First-principles data

Compound & Symmetry & Case & Functional & Remark & Energy relative to the ferromagnetically initialized state [meV per Cr atom] \\
\hline
Ta4Cr3C7 & R3 & spins 120° order & PBEsol & doubtful & -11.80 \\